Calculated properties

triclinic Ta$_2$AgF$_{12}$ [P$\bar{1}$] by rev-vdW-DF2 → density of states within about 0.4 eV of the Fermi level 0.221 states/eV per atom
orthorhombic Zr$_2$Mn$_3$Ge$_4$ [Fmmm] by LDA → magnetic moment 0.5 μB per atom
Na2MoF6 [P-31m], neutral F interstitial, 27-atom cell, from the pure elements by r²SCAN → formation energy -2.3 eV
cubic VMnFeCo [F$\bar{4}$3m], $\mathrm{Ni_{Mn}}$, substitution level 1/8 by r²SCAN (remark: doubtful) → lattice constant a 5.817 Å, mean distance from the doped site to its 8 nearest neighbours 2.495 Å, change in volume per atom -0.263 %
chalcopyrite-type ZnSnP$_2$ by OFR2 → calculated widest gap near the Fermi level 0.939 eV, calculated gap between filled and empty levels 0.939 eV; vs measured: band gap = 1.45 eV (298 K)
Sc$_2$Se, slab cut parallel to the (100) plane, thickness of about 7 Å, with substitution of the outermost Sc by In by rev-vdW-DF2 → calculated band gap 0.0 eV
monoclinic Cu$_2$GeTe$_3$ [Cm], $\mathrm{Pt_{Cu}}$, substitution level 1/10 by HSE06 (remark: doubtful: it includes the strain energy of another functional's geometry) → substitution energy 0.6 eV
(11$\bar{2}$0) rhombohedral BaPdZnAl surface [R3m], slab thickness = 10.9 Å by HSE06 → calculated band gap 0.0 eV
(110) tetragonal Hf$_2$CrIn surface [P4/mmm], slab thickness = 6.9 Å by HSE06 (remark: doubtful) → work function 4.4 eV
Sc$_2$Al$_3$Ge$_2$, slab cut parallel to the (100) plane, approximately 10 Å thick, indexed in the unit cell of the ordered structure by LDA → work function 4.1 eV
orthorhombic SrMn$_2$SiGe [Cmcm] by optB86b-vdW (remark: doubtful: it includes the strain energy of another functional's geometry) → energy of mixing from SrMn2Ge2 and SrMn2Si2 in the I4/mmm structure 1.602 meV/atom
Mg2ZrPt3 [P4/mmm], Sc substituting for Zr, 1 in 4 by HSE06 → density of states within about 0.4 eV of the Fermi level 0.349 states/eV per atom
(110) cubic IrCo$_2$Ga surface [F$\bar{4}$3m], slab thickness = 8.2 Å by HSE06 → calculated band gap 0.0 eV
monoclinic Co$_6$NiSi$_7$ [C2/m] by LDA → density of states within about 0.4 eV of the Fermi level 0.642 states/eV per atom, spin polarisation near the Fermi level -23.67 %, largest spin moment on one atom 0.527 μB
(010) monoclinic CdZn$_3$Se$_2$Te$_2$ surface [Cm], slab thickness = 4.2 Å by PBEsol → calculated band gap 2.5 eV
(0001) hexagonal VSn$_2$ surface [P6$_4$22], slab thickness = 12.1 Å by r²SCAN (remark: doubtful) → magnetic moment 0.5 μB per atom
(10$\bar{1}$0) hexagonal Y$_3$Rh$_2$Au$_3$ surface [P$\bar{6}$2m], slab thickness = 18.5 Å by HSE06 (remark: doubtful: it includes the strain energy of another functional's geometry) → surface energy 1.5 J/m²
rhombohedral MoWRu$_6$Ge$_8$ [R3] by MACE-MPA-0 (machine-learned potential) → bulk modulus 174 GPa
La3Cu2Sn2 [Immm], (100) surface, 6.6 Å film by r²SCAN (remark: doubtful) → spin polarisation near the Fermi level 29.49 %
ZrTiCSe [P63mc], Si substituting for C, 1 in 8 by PBEsol → substitution energy 1.8 eV
tetragonal RhAl$_8$ [I4/mmm] by SCAN+rVV10 → density of states within about 0.2 eV of the Fermi level 0.460 states/eV per atom
IrPt$_2$, slab cut parallel to the (10$\bar{1}$0) plane, parent-cubic {211} orientation, thickness of about 12 Å, with replacement of the outermost platinum by silver by HSE06 → calculated band gap 0.0 eV
hexagonal Mg$_4$ZnNi$_3$O$_8$ [P$\bar{6}$m2] by HISS → volume 11 Å³ per atom
triclinic Pb$_3$SnS$_4$ [P$\bar{1}$], $\mathrm{S_{Sn}}$ (q = 0), 32-atom simulation cell, with respect to the elemental phases by HSE06 (remark: doubtful) → formation energy 1.4 eV
tetragonal FeSi$_2$ [P4/mmm], $\mathrm{Zr_{Fe}}$, substitution level 1/8 by r²SCAN (remark: doubtful) → substitution energy 2.7 eV
NaAgTa2N4 [I-4] by r²SCAN → electron effective mass 0.63 electron masses
hexagonal ZrTe [P$\bar{6}$m2], $\mathrm{Ca_{Zr}}$, 25% Ca doping by HISS → density of states within about 0.4 eV of the Fermi level 0.518 states/eV per atom
(001) monoclinic CaZnAs surface [C2/m], slab thickness = 12.7 Å by r²SCAN → surface energy 0.5 J/m²
Ta5Mo [P4/mmm], (110) surface, 4.6 Å film by PBEsol → surface energy 2.7 J/m²
(010) monoclinic YAu$_6$Al surface [C2/m], slab thickness = 10.8 Å by SG4 (remark: doubtful) → density of states within about 0.2 eV of the Fermi level 0.312 states/eV per atom
rhombohedral ordered Mg$_{0.4}$Cd$_{0.6}$S [R$\bar{3}$m], $\mathrm{In_{Cd}}$ (site 2 of 2), substitution level 1/9 by PET-MAD-S 1.6 (machine-learned potential) → substitution energy 0.0 eV
triclinic Ta$_3$Nb$_3$AsP$_5$ [P1] by HSE06 → calculated gap between filled and empty levels 0.000 eV